r2SCAN run on monoclinic Sc6AsN2S3 [C2/m] finished: imaginary dielectric function ε2 (interband only) at 3 eV = 5.3, imaginary dielectric function ε2 (interband only) at 5 eV = 8.2
r2SCAN run on cubic Ba3Pd4Zn4 [I-43m] finished: imaginary dielectric function ε2 (interband only) at 0.5 eV = 57, imaginary dielectric function ε2 (interband only) at 0.75 eV = 33, imaginary dielectric function ε2 (interband only) at 1 eV = 43, imaginary dielectric function ε2 (interband only) at 1.25 eV = 20, imaginary dielectric function ε2 (interband only) at 1.5 eV = 15, imaginary dielectric function ε2 (interband only) at 2 eV = 11
r2SCAN run on hexagonal Ni5CuZn3 [P-62m] finished: imaginary dielectric function ε2 (interband only) at 3 eV = 9.5, imaginary dielectric function ε2 (interband only) at 5 eV = 8.3
r2SCAN run on tetragonal Hf2Au2In [P42/mnm] finished: imaginary dielectric function ε2 (interband only) at 3 eV = 14, imaginary dielectric function ε2 (interband only) at 5 eV = 8.2
r2SCAN run on orthorhombic DyIr2B2 [Fddd] finished: imaginary dielectric function ε2 (interband only) at 3 eV = 13, imaginary dielectric function ε2 (interband only) at 5 eV = 8.3
r2SCAN+rVV10 run on monoclinic La4IrPS2 [P2/m] finished: imaginary dielectric function ε2 (interband only) at 0.5 eV = 28, imaginary dielectric function ε2 (interband only) at 0.75 eV = 12, imaginary dielectric function ε2 (interband only) at 1 eV = 5.4, imaginary dielectric function ε2 (interband only) at 1.25 eV = 3.4, imaginary dielectric function ε2 (interband only) at 1.5 eV = 3.5, imaginary dielectric function ε2 (interband only) at 2 eV = 3.7
r2SCAN run on tetragonal SrMgAu2Zn [I-4m2] finished: imaginary dielectric function ε2 (interband only) at 3 eV = 4.3, imaginary dielectric function ε2 (interband only) at 5 eV = 4.6
r2SCAN run on tetragonal NbV2Mn3 [P4/mmm] finished: imaginary dielectric function ε2 (interband only) at 0.5 eV = 67, imaginary dielectric function ε2 (interband only) at 0.75 eV = 53, imaginary dielectric function ε2 (interband only) at 1 eV = 37, imaginary dielectric function ε2 (interband only) at 1.25 eV = 35, imaginary dielectric function ε2 (interband only) at 1.5 eV = 37, imaginary dielectric function ε2 (interband only) at 2 eV = 30
r2SCAN run on Sr2NiCuSn4 [Amm2] finished: imaginary dielectric function ε2 (interband only) at 3 eV = 12, imaginary dielectric function ε2 (interband only) at 5 eV = 6.3
r2SCAN run on La2Au3Ga [Pmm2] finished: imaginary dielectric function ε2 (interband only) at 0.5 eV = 97, imaginary dielectric function ε2 (interband only) at 0.75 eV = 64, imaginary dielectric function ε2 (interband only) at 1 eV = 35, imaginary dielectric function ε2 (interband only) at 1.25 eV = 24, imaginary dielectric function ε2 (interband only) at 1.5 eV = 17, imaginary dielectric function ε2 (interband only) at 2 eV = 12
r2SCAN run on tetragonal Ni2FeAl [I4/mmm] finished: imaginary dielectric function ε2 (interband only) at 3 eV = 12, imaginary dielectric function ε2 (interband only) at 5 eV = 6.3
r2SCAN run on trigonal ScPd3In2 [P-3m1] finished: imaginary dielectric function ε2 (interband only) at 0.5 eV = 83, imaginary dielectric function ε2 (interband only) at 0.75 eV = 36, imaginary dielectric function ε2 (interband only) at 1 eV = 27, imaginary dielectric function ε2 (interband only) at 1.25 eV = 17, imaginary dielectric function ε2 (interband only) at 1.5 eV = 12, imaginary dielectric function ε2 (interband only) at 2 eV = 9.4